{"formula": "La3In2Ga2(010)", "sg": "C2/m", "case": "10.4 Å slab", "xc": "BEEF-vdW", "density of states N(E) averaged over approximately E_F ± 0.2 eV [states/eV per atom]": 1.029}
{"formula": "HfNbN2", "sg": "Pbcm", "case": "neutral N vacancy (V_N) (next to 4 Hf and 2 Nb), simulation box of 32 atoms", "xc": "N12", "density of states N(E) averaged over approximately E_F ± 0.4 eV [states/eV per atom]": 0.342}
{"formula": "TaW3Se6Te2", "sg": "P3m1", "xc": "HISS", "density of states N(E) averaged over approximately E_F ± 0.4 eV [states/eV per atom]": 0.161}
{"formula": "CrCuAl", "sg": "P4/nmm", "case": "Cd substituting for Al, 1 in 8", "xc": "BEEF-vdW", "substitution energy E_sub [eV]": 1.65}
{"formula": "Mn3Sn", "sg": "P63/mmc", "xc": "BLYP", "magnetic moment per atom [μB per atom]": 1.23}
{"formula": "La2AgCu", "sg": "Pmn21", "xc": "r2SCAN", "formation energy from the elements [eV per atom]": -0.20}
{"formula": "M-type GdTaO4", "sg": "C2/c", "case": "Sc substituting for Gd, 1 in 4", "xc": "PBEsol", "net spin magnetic moment per cell [μ_B]": 21, "largest local magnetic moment (spin contribution) [μ_B]": 6.864}
{"formula": "RbMgBi", "sg": "P4/nmm", "case": "(100) surface, 12.4 Å film", "xc": "revTPSS", "ionization potential [eV]": 3.32}
{"formula": "Tl2TaSBr5", "sg": "I4mm", "xc": "PBEsol", "remark": "doubtful", "m_h* (harmonic average over directions) [m_0]": 1.241}
{"formula": "In3Ga3As2Sb4", "sg": "Pmm2", "case": "B substituting for Ga (site 1 of 3), 1 in 6", "xc": "r2SCAN+D3(BJ)", "substitution energy E_sub [eV]": 1.84}
{"formula": "VO", "sg": "P4/nmm", "case": "(001) surface, 8.9 Å film", "xc": "PBEsol", "density of states N(E) averaged over approximately E_F ± 0.2 eV [states/eV per atom]": 0.776, "degree of spin polarisation around E_F [%]": 19.43, "largest local magnetic moment (spin contribution) [μ_B]": 1.032}
{"formula": "Pt4CuAl3", "sg": "Fmmm", "xc": "PBEsol", "remark": "doubtful: it relaxed to a cell whose proportions differ from the given one's by over 8%; without LO-TO splitting", "maximum zone-center phonon frequency (no LO-TO splitting) [1/cm]": 369}
{"formula": "vacancy-ordered double perovskite Rb2PtCl6", "case": "Sr-for-Rb substitution (Sr_Rb), on 1 of 8 sublattice sites", "xc": "r2SCAN+D3(BJ)", "remark": "doubtful", "net spin magnetic moment per cell [μ_B]": 0.250, "largest local magnetic moment (spin contribution) [μ_B]": 0.033}
{"formula": "MnRu3", "sg": "Pmmn", "case": "(001) surface, 9.2 Å film", "xc": "r2SCAN", "density of states N(E) averaged over approximately E_F ± 0.2 eV [states/eV per atom]": 1.031}
{"formula": "VMo6(10-11)", "sg": "R-3m", "case": "3.7 Å slab", "xc": "HSE12s", "density of states N(E) averaged over approximately E_F ± 0.2 eV [states/eV per atom]": 0.749}
{"formula": "MnRh2Ga", "sg": "P4/mmm", "case": "Al substituting for Ga, 1 in 8", "xc": "r2SCAN", "substitution energy E_sub [eV]": -0.71}
{"formula": "TaMoSi", "sg": "P-62m", "xc": "PBEsol", "remark": "without LO-TO splitting", "maximum zone-center phonon frequency (no LO-TO splitting) [1/cm]": 468}
{"formula": "ordered Ga0.4Al0.6Sb", "sg": "I-4m2", "case": "neutral Sb self-interstitial (Sb_i), simulation box of 30 atoms", "xc": "r2SCAN", "maximum host-atom displacement [Å]": 1.905}
{"formula": "Zr5BSn3", "sg": "P63/mcm", "case": "In-for-Sn substitution (In_Sn), on 1 of 12 sublattice sites", "xc": "r2SCAN", "density of states N(E) averaged over approximately E_F ± 0.4 eV [states/eV per atom]": 0.592}
{"formula": "Zr3AlN", "case": "(110)-cut slab, approximately 10 Å thick, with Zn on the outermost Al sites", "xc": "HISS", "computed electronic band gap [eV]": 0.00}
{"formula": "Mg2Sc2Pt3", "sg": "R-3m", "xc": "HISS", "computed electronic band gap [eV]": 0.00}
{"formula": "K4Ta3NbO12", "sg": "Im-3m", "case": "neutral Nb antisite on the Ta site (Nb_Ta), simulation box of 40 atoms", "xc": "SCAN+rVV10", "computed maximum gap around the Fermi energy [eV]": 2.240, "computed energy gap between occupied and unoccupied states [eV]": 2.240}
{"formula": "Cd5ZnS5Te", "sg": "Cm", "xc": "r2SCAN", "cell parameter a [Å]": 15.46, "b-axis lattice constant [Å]": 4.171, "length of lattice vector c [Å]": 9.946}
{"formula": "Rb2NiSb2", "sg": "Cmcm", "case": "(100) surface, 11.0 Å film", "xc": "r2SCAN+rVV10", "γ_surf [J/m2]": 0.38}